First-principles data

| Compound | Symmetry | Case | Theory | Remark | Result |
|---|---|---|---|---|---|
| acid–base equilibrium [Co(NO3)(H2O)5]²⁺ ⇌ H⁺ + [Co(NO3)(OH)(H2O)4]⁺ in aqueous medium | - | ligand, in any protonation state: nitrate | r2SCAN-D4/SMD//B3LYP-D4 with 12 explicit outer waters | the same calculation in ωB97M-V/SMD missed its lab check; the method's mean absolute error on like measurements is 2.6 log units | acid dissociation constant (pKa) at 25 °C 2.6 |
| B3-type GaN with cation-site occupancies of 16.7% Ca and 16.7% Sn | - | fully relaxed, single Ga32Ca8Sn8N48 SQS | r2SCAN+rVV10 | - | effective number of nearest neighbors of N 3.6; average length of bonds to N 1.997 Å |
| gaseous MoCl(NCMe) | - | name: (acetonitrile)chloromolybdenum | CCSD(T)//ωB97X-D3(BJ) | not checked against measurements; a ground state's spin is unsure; the ion may have a lower form | adiabatic electron affinity (anion optimises to a rearranged structure) 1.60 eV |
| RhAl | Pm-3m | Nb on Al's site, rich limits set by the pure elements or spontaneous vacancies, ignoring other compounds | RPBE on r2SCAN geometries | not checked against measurements | heat of solution of bulk niobium at the Rh-rich limit 0.12 eV; heat of solution of bulk niobium at the Al-rich limit 1.70 eV |
| Ti-doped α-Ga2O3 (R-3c) with 3.12% of the Ga sites substituted (1.3×10²¹ cm⁻³) | - | dopants neutral and periodically arranged, cell fixed at undoped r2SCAN, Wyckoff site symmetry 1, no SOC | LAK on r2SCAN geometries | not checked against measurements; another form is close in energy, and other methods may prefer it; one dopant per cell can't show mixed charge states | number of delocalized host-band carriers per dopant atom 0.00 |
| hexafluorobutadiene adsorbed on bare Al(111) | - | coverage 0.91 per nm², intact | r2SCAN+rVV10 | this method missed its lab check; at best metastable, as a reacted form is lower in r2SCAN+rVV10 | adsorption energy (negative if bound) -1.12 eV |
| hydrogen transfer to the surface (AlH(CH3)2* → Al(CH3)2* + H*) on θ-CuAl2(001) with Al termination and an initial I adatom density of 6.8 nm⁻² | - | supercell area of 1.46 nm² | harmonic transition-state theory on RPBE//rev-vdW-DF2 | the surface itself rearranges; the layer rearranges into a higher form than its reference, and a lower one may exist; any barrier to entering the layer is left out | decadic logarithm of the reactive sticking coefficient at 300 °C in the absence of blocking by the layer -10.9 |
| Au substituting for Si, plus added H, near the interface of the HfO2/SiO2 stack on Si0.75Ge0.25(001) strained to Si | - | interface 1 (upper (001) face of Si0.75Ge0.25 under SiO2), 3.0 Å into Si0.75Ge0.25 | HISS | one site in one model; not checked against measurements | thermodynamic charge transition level ε(0/-1) referenced to the Si0.75Ge0.25 valence band maximum 0.66 eV |
| O vacancy with added 2 H near the interface of SiO2 on the polar faces of 4H-SiC | - | depth 2.6 Å in a-SiO2 from interface 1, on Si-face 4H-SiC (0001) | DFT (r2SCAN) | one site in one model; a metastable level in HSE06; includes a wider rearrangement of the stack; its rebonding leaves an atom further out short of a bond; the same calculation in HSE06 missed its lab check | defect level (+2/+1) above EV of 4H-SiC 0.69 eV; defect level (+1/0) above EV of 4H-SiC 0.60 eV |
| amorphous InGaZnO4 with 6.9 OH per nm² | - | N atom (bonded to 3 C, and to Zn of the surface) of intact adsorbed (3-dimethylaminopropyl)dimethylindium, coverage 0.86 per nm² | HSE06 ΔSCF on r2SCAN+rVV10 geometries | not checked against measurements; one small patch, and a learned potential made the glass; the surface is metastable, as it has a lower form; partly dissociated, with a bond stretched by over 18%; a bond of the surface opens | core-level N 1s binding-energy shift (relative to N bonded to 3 C and In in gaseous InMe2(dmp)) -0.61 eV |
| single Mn atom adsorbed on Ru(10-10) | - | - | transition-state theory on PBEsol | the same calculation in r2SCAN+rVV10 missed its lab check on barriers; only a scale, as the barrier is under 3 kT | rate constant k_hop(400 °C) per path, easiest direction 3.1e+11 s⁻¹ |
| the transition state of the gas-phase protolysis VCl4 + (CH3)3CNH2 → V((CH3)3CNH)Cl3 + HCl | - | doublet path | ωB97X-D3(BJ) | - | absolute value of the imaginary frequency 910 cm-1; sum of Hirshfeld atomic charges Σq over the fragment from reactant 1 -0.23 e; summed atomic spin populations Σρ_spin of the reactant 1 fragment 1.02 |